Simulation summary

According to r2SCAN+rVV10, triclinic PbSn2F6 (space group P-1) has a total magnetic moment per atom of 0.00 μB per atom.
According to r2SCAN, tetragonal PdTl4Pb3 (space group I4/m) has a total magnetic moment per atom of 0.00 μB per atom.